At the GW (G0W0@r2SCAN) level, CsCd₄As₃ [P4/mmm] shows a calculated smallest valence-to-conduction band gap at the same k-point of 0.678 eV.